Calculated properties

formula	symmetry	case	method	computed lowest direct bandgap [eV]
Cs2TlAs (010) surface	P21/m	slab thickness = 5.0 Å	PBEsol	0.537
Cs2HfCl4Br2 (100) surface	C2/m	slab thickness = 6.4 Å	HSE06	5.059